Computed values

1. cubic BaSrGaTaO6(210) surface [F-43m, No. 216]: r2SCAN γ_surf 1.4 J/m^2
2. Ge31MoAsTe7Se24 [Cm], (001) surface: r²SCAN+rVV10 γ_surf 0.3 J/m^2
3. orthorhombic Bi2SeS3(130) surface [Cmc2_1, No. 36]: r²SCAN+rVV10 γ_surf 0.5 J/m^2
4. tetragonal HfCoGa5(102) surface [P4/mmm, No. 123], without spin polarization: r2SCAN γ_surf 1.2 J/m^2
5. Y2NiN [Cmcm], (111) surface, no spin: r2SCAN γ_surf 1.0 J/m^2
6. orthorhombic MgNi4Th6N11(114) surface [Immm, No. 71]: r²SCAN+rVV10 γ_surf 1.7 J/m^2
7. rhombohedral Th2CF(0001) surface [R-3m, No. 166]: r²SCAN+rVV10 γ_surf 0.6 J/m^2
8. rock-salt MnO [Fm-3m], (100) surface: r²SCAN+U γ_surf 0.8 J/m^2
9. In3Zr8N9 [R-3m], (0001) surface: r2SCAN γ_surf 0.3 J/m^2
10. monoclinic Ga17O21N3(010) surface [Cm, No. 8]: r²SCAN+rVV10 γ_surf 1.8 J/m^2
11. orthorhombic Ho2Ni2Pb(010) surface [Cmmm, No. 65], without spin polarization: r2SCAN γ_surf 1.1 J/m^2
12. tetragonal Pa4N5Te3(001) surface [P4/nmm, No. 129]: r2SCAN γ_surf 0.1 J/m^2
13. Li4Zn3S5 [I-4m2], (101) surface: r2SCAN γ_surf 0.5 J/m^2
14. hexagonal ScOs3Be2Al6(20-21) surface [P6/mmm, No. 191]: r2SCAN γ_surf 1.7 J/m^2
15. tetragonal MgGa2SiP4(110) surface [I-42m, No. 121]: r2SCAN γ_surf 0.9 J/m^2
16. tetragonal HfPt5Al(111) surface [P4/mmm, No. 123]: r2SCAN γ_surf 2.1 J/m^2